First-principles data

Q: What does r2SCAN meta-GGA give for Ga1 Ni1 Rh2 Sc4 [R-3m, no. 166]?
A: The computed bandgap is 0.0 eV.

Task: estimate the SCAN+rVV10 result for tungsten(IV) chloride [C2/m, no. 12].
Answer: computed bandgap 0.4 eV